First-principles data

Bi2AsSe2 [C2/m], at 4 GPa by r2SCAN+D3(BJ) → longest Bi–X distance (X = first-shell neighbor) 3.025 angstrom, volume change -8.290 %
Nb₅Al₂C₂N [R3̄m, No. 166] by PET-OMat-S (machine-learned potential) → C44 138.7 GPa, ν_VRH 0.257, polycrystalline longitudinal sound velocity 7.014 km s⁻¹, shear sound speed (polycrystalline) 4.010 km s⁻¹, ΘD (elastic) 550.0 K
FeCo₅Ga₄ [P4/mmm, No. 123] by mTASK → D(E) averaged from about 0.2 eV below to about 0.2 eV above EF 0.338 states/eV per atom, degree of spin polarisation around EF 35.09 %, max. atomic spin moment ms 3.091 μ_B
Ca2PbO3 [P-3m1] by PBEsol → density 6.254 g cm⁻³, mean nearest-neighbour distance 2.419 angstrom, lattice parameter a 3.453 angstrom, c-axis lattice parameter 8.624 angstrom, mean distance between the lead site and the 6 closest atoms 2.591 angstrom
La₃Mg₄Y [P4/mmm, No. 123] by HSEsol → V/N 29.7 Å³/atom
SrNiCoSn2 [P4/nmm], +1% biaxial strain in the (001) plane, other dimensions held by CHGNet 0.3.0 (machine-learned potential) → strain energy 1.926 meV per atom, avg. in-plane stress (+ = tension) 1.406 GPa
Mo₂Ni₂Ge₃Si [Pm, No. 6] by TPSS → D(E) averaged from about 0.2 eV below to about 0.2 eV above EF 0.615 states/eV per atom
Ti3SnN [Cmcm] by N12 → computed E_gap 0.00 eV